{"formula": "orthorhombic InCdAg", "sg": "Fmmm", "xc": "SevenNet-l3i5 (machine-learned potential)", "remark": "without LO-TO splitting", "highest zone-center phonon [cm-1]": 145}
{"formula": "rhombohedral BiSbSeTe2", "sg": "R3m", "xc": "PET-OMat-S+D3(BJ) (machine-learned potential)", "remark": "without LO-TO splitting", "highest zone-center phonon [cm-1]": 171}
{"formula": "orthorhombic ordered ZnS0.4Se0.4Te0.2", "sg": "Imm2", "xc": "MACE-MPA-0 (machine-learned potential)", "remark": "without LO-TO splitting", "highest zone-center phonon [cm-1]": 293}
{"formula": "orthorhombic BiLiCl2Br2", "sg": "Cmmm", "xc": "PBEsol+D3(BJ)", "remark": "without LO-TO splitting", "highest zone-center phonon [cm-1]": 275}
{"formula": "HfTi2N3", "sg": "I4/mmm", "xc": "DFT (PBEsol)", "remark": "without LO-TO splitting", "highest zone-center phonon [cm-1]": 622}
{"formula": "tetragonal Zr2HfN3", "sg": "I4/mmm", "xc": "DFT (PBEsol)", "remark": "without LO-TO splitting", "highest zone-center phonon [cm-1]": 518}
{"formula": "orthorhombic ordered WGe0.5Si1.5", "sg": "Amm2", "xc": "DFT (PBE)", "remark": "without LO-TO splitting", "highest zone-center phonon [cm-1]": 408}
{"formula": "tetragonal CuFe", "sg": "P4/mmm", "xc": "DFT (PBEsol)", "remark": "without LO-TO splitting", "highest zone-center phonon [cm-1]": 285}
{"formula": "rhombohedral InZnScO4", "sg": "R3m", "xc": "SevenNet-0 (machine-learned potential)", "remark": "without LO-TO splitting", "highest zone-center phonon [cm-1]": 585}
{"formula": "monoclinic PdPtSe2S2", "sg": "P21/c", "xc": "DFT-LDA", "remark": "without LO-TO splitting", "highest zone-center phonon [cm-1]": 428}
{"formula": "BiSbSe3", "sg": "R3m", "xc": "SevenNet-l3i5+D3(BJ) (machine-learned potential)", "remark": "without LO-TO splitting", "highest zone-center phonon [cm-1]": 189}
{"formula": "rhombohedral Sr2F3Cl", "sg": "R3m", "xc": "PBEsol+D3(BJ)", "remark": "without LO-TO splitting", "highest zone-center phonon [cm-1]": 341}
{"formula": "trigonal ordered InP0.5Sb0.5", "sg": "P3m1", "xc": "PET-OMat-S+D3(BJ) (machine-learned potential)", "remark": "without LO-TO splitting", "highest zone-center phonon [cm-1]": 286}
{"formula": "orthorhombic Al2NiCo", "sg": "Pmma", "xc": "PET-OMat-S (machine-learned potential)", "remark": "without LO-TO splitting", "highest zone-center phonon [cm-1]": 364}
{"formula": "orthorhombic ZnCd2Te3", "sg": "Cmc21", "xc": "MACE-MPA-0 (machine-learned potential)", "remark": "without LO-TO splitting", "highest zone-center phonon [cm-1]": 167}
{"formula": "Lu2Sc3N5", "sg": "Immm", "xc": "DFT (PBE)", "remark": "without LO-TO splitting", "highest zone-center phonon [cm-1]": 629}
{"formula": "trigonal ZnHgCdS3", "sg": "P3m1", "xc": "Stillinger-Weber (force field)", "remark": "without LO-TO splitting", "highest zone-center phonon [cm-1]": 445}
{"formula": "PtNiTe2", "sg": "R3m", "xc": "MACE-MPA-0 (machine-learned potential)", "remark": "without LO-TO splitting", "highest zone-center phonon [cm-1]": 199}
{"formula": "orthorhombic ordered Cd0.8Hg0.2Te", "sg": "Imm2", "xc": "DFT (PBE)", "remark": "without LO-TO splitting", "highest zone-center phonon [cm-1]": 145}
{"formula": "tetragonal ordered Sc0.8In0.2N", "sg": "I4/mmm", "xc": "DFT (PBEsol)", "remark": "without LO-TO splitting", "highest zone-center phonon [cm-1]": 630}
{"formula": "monoclinic WHfO4", "sg": "P21", "xc": "PET-MAD-S 1.6 (machine-learned potential)", "remark": "without LO-TO splitting", "highest zone-center phonon [cm-1]": 711}
{"formula": "orthorhombic CuCsCl2Br", "sg": "Cmcm", "xc": "DFT (PBEsol)", "remark": "without LO-TO splitting", "highest zone-center phonon [cm-1]": 248}
{"formula": "trigonal Al2Ni2CoTi", "sg": "P3m1", "xc": "SevenNet-0 (machine-learned potential)", "remark": "without LO-TO splitting", "highest zone-center phonon [cm-1]": 311}
{"formula": "monoclinic NbTiO4", "sg": "P21/c", "xc": "MACE-MPA-0 (machine-learned potential)", "remark": "without LO-TO splitting", "highest zone-center phonon [cm-1]": 575}